Computed values

Calculations on orthorhombic CrFeMgO4 [#74] with r²SCAN+U yield a K_0 of 180 GPa. Calculations on monoclinic Ag2Ga2SeTe3 [#5] with r²SCAN+rVV10 yield a K_0 of 51 GPa. With r²SCAN+rVV10, we obtain for orthorhombic ZnCrO4 (zinc chromate(VI)) [#63] a K_0 of 84 GPa. Calculations on Ca2Ho3Se6 [C2/m] with r²SCAN+rVV10 yield a K_0 of 56 GPa. With r²SCAN+rVV10, we obtain for orthorhombic AuCa [#63] a K_0 of 56 GPa. With r2SCAN, we obtain for Mn5Co6Ga [P-3m1] a K_0 of 185 GPa. Calculations on TbCuSn2 [P4/nmm] with r2SCAN yield a K_0 of 71 GPa. With r2SCAN, we obtain for Ti2Ni3Cu3 [Pmm2] a K_0 of 184 GPa. With r2SCAN, we obtain for cubic TaO (tantalum(II) oxide) [#221] a K_0 of 283 GPa. Calculations on rhombohedral Cs2F6GaNa [#166] with r2SCAN yield a K_0 of 40 GPa. Calculations on orthorhombic GeO8Ti3 [#21] with r²SCAN+U+rVV10 yield a K_0 of 202 GPa. Calculations on orthorhombic HfSbTe [#71] with r2SCAN yield a K_0 of 81 GPa. With LDA, we obtain for In5Bi3 [I4/mcm] a K_0 of 52 GPa. With r2SCAN, we obtain for Zr5In4Al [P4/m] a K_0 of 102 GPa. With r²SCAN+rVV10, we obtain for orthorhombic AlGe3Ti2 [#38] a K_0 of 123 GPa. Calculations on Ba3Cu4As4 [C2/m] with r2SCAN yield a K_0 of 44 GPa. Calculations on monoclinic Bi3PS2 [#15] with r²SCAN+rVV10 yield a K_0 of 55 GPa. Calculations on NbMo [Pm-3m] with r2SCAN yield a K_0 of 227 GPa. Calculations on tetragonal Mo2O6V [#136] with r²SCAN+rVV10 yield a K_0 of 271 GPa. With r²SCAN+rVV10, we obtain for orthorhombic ScSeTe [#63] a K_0 of 50 GPa. With r2SCAN, we obtain for LaCuSb2 [P4/nmm] a K_0 of 70 GPa. Calculations on Ca2Rh2Al [Immm] with r2SCAN yield a K_0 of 81 GPa. Calculations on MnSb3 [Im-3] with r2SCAN yield a K_0 of 41 GPa. Calculations on monoclinic BaO6 [#15] with r2SCAN yield a K_0 of 25 GPa. With r²SCAN+U, we obtain for Fe14O15 [P-1] a K_0 of 170 GPa. Calculations on orthorhombic In2S4Sc [#74] with r2SCAN yield a K_0 of 63 GPa. Calculations on SrMg2N2 [P-3m1] with r2SCAN yield a K_0 of 102 GPa. With r²SCAN+rVV10, we obtain for SrSCl [Cmce] a K_0 of 45 GPa. With r²SCAN+rVV10, we obtain for CuIn3P2S2 [P-4m2] a K_0 of 73 GPa. With r²SCAN+rVV10, we obtain for Rb2MgSnTe4 [I-42m] a K_0 of 20 GPa. With r²SCAN+U, we obtain for rhombohedral F6HgNi [#148] a K_0 of 38 GPa. With r2SCAN, we obtain for tetragonal Mg12Y [#139] a K_0 of 41 GPa.